First-principles data

Formula; Symmetry; System; Theory; Remark; Result
InPdSr; P-62m, No. 189; (10-10) surface plane, 13.0 Å thin film; r2SCAN; doubtful; mean density of states in a window of roughly ±0.2 eV centred on E_F 0.566 states/eV per atom
Ti4W; P21/m; (010) surface, 6.9 Å film; rev-vdW-DF2; -; mean density of states in a window of roughly ±0.2 eV centred on E_F 1.576 states/eV per atom
CCaNNi; P4/nmm, No. 129; -; TM; -; mean density of states in a window of roughly ±0.2 eV centred on E_F 0.301 states/eV per atom
PdCuSn; I4/mmm; (001) surface, 13.5 Å film; PBEsol; doubtful; mean density of states in a window of roughly ±0.2 eV centred on E_F 0.487 states/eV per atom
Au3Sb2; Ibam, No. 72; (010) surface plane, 11.3 Å thin film; r2SCAN; -; mean density of states in a window of roughly ±0.2 eV centred on E_F 0.420 states/eV per atom
BaMnP2Rh; I-4m2, No. 119; (100) surface plane, 7.8 Å thin film; r2SCAN; -; "mean density of states in a window of roughly ±0.2 eV centred on E_F 0.410 states/eV per atom; spin polarisation near the Fermi level 21.14 %; maximum site-projected spin moment 3.475 Bohr magnetons"
Mo2N4TiV; P3m1, No. 156; -; EV93; -; mean density of states in a window of roughly ±0.2 eV centred on E_F 0.529 states/eV per atom
IrSi3Th; I4mm, No. 107; (100) surface plane, 4.2 Å thin film; r²SCAN+D3(BJ)-ATM+SOC; -; mean density of states in a window of roughly ±0.2 eV centred on E_F 0.465 states/eV per atom